Computed values

P4/nmm CaHBr(001) on Pnma Sb2Se3(100) was studied in r2SCAN+rVV10, where its work of separation equals 0.206 J m⁻², its closest atomic contact across the interface equals 3.46 Å and its interfacial dipole energy equals 0.228 eV.